DFT results

Within PBEsol+SOC, a neutral V vacancy in TiV2MoO10 (P4) (28-atom cell) is found to have a total magnetization of the cell of 0.999 Bohr magnetons and a maximum absolute site-resolved orbital moment m_orb of 0.000 Bohr magnetons.

Within r2SCAN+SOC, neutral Pd_Ir in Ir2PdY3 (Cmmm) (24-atom cell) is found to have a density of states within about 0.4 eV of the Fermi energy of 0.448 states/eV per atom.

Neutral V_Pb in O6PbRu2Zr (R3) (40-atom cell) was studied in LDA, where its density of states within about 0.4 eV of the Fermi energy equals 0.728 states/eV per atom, its spin polarisation near the Fermi level equals -3.62 %, its total magnetization of the cell equals 1.585 Bohr magnetons and its largest atomic spin magnetic moment equals 0.200 Bohr magnetons.

Within HSE06+D3, Zn substituting for S (3-fold site) in Sb2AsS2 (C2/m) (25% Zn) is found to have a calculated largest energy gap near the Fermi level of 0.512 eV and a calculated E_gap (HOMO-LUMO) of 0.512 eV.

A neutral Ag vacancy in Cs2AgF5 (P4/mmm) (32-atom cell) was studied in vdW-DF2 (remark: doubtful: the moment doesn't fit the electron count, so bands are partly filled on this k-mesh), where its total magnetization of the cell equals 2.333 Bohr magnetons and its largest atomic spin magnetic moment equals 0.369 Bohr magnetons.

Within PET-OMat-S (machine-learned potential), Ga_Si (next to 2 Ge and 2 Si) in Ge3Si4Sn5 (Pm) (1 in 8) is found to have a substitution energy E_sub of -0.29 eV.

Within SevenNet-0 (machine-learned potential), Mg4Rh5Sc (P4/mmm) is found to have a shear modulus (VRH average) of 47.13 GPa, a VRH Young's modulus of 125.3 GPa, a C11 of 165.2 GPa, a C12 of 102.0 GPa, a C13 of 100.7 GPa and a C33 of 163.2 GPa.

Within HSE06, a (010)-oriented surface of CNSc4 (C2/m) (4.9 Å film) is found to have a density of states within about 0.2 eV of the Fermi energy of 0.501 states/eV per atom.

Within r2SCAN, Se_N in Ti2N (dititanium nitride) (P-3m1) (1 in 9) is found to have a substitution energy E_sub of 4.02 eV.

C4NbSiTi2 (P3m1) was studied in HSE06, where its density of states within about 0.2 eV of the Fermi energy equals 0.410 states/eV per atom.

Within r2SCAN, neutral V_Mg in Ca5Ga2Mg (Fmmm) (32-atom cell) is found to have a density of states within about 0.4 eV of the Fermi energy of 0.823 states/eV per atom.

Within r2SCAN+D3(BJ)-ATM, Pd5Sn2 (Ibam) is found to have a formation energy from the elements of -0.52 eV per atom.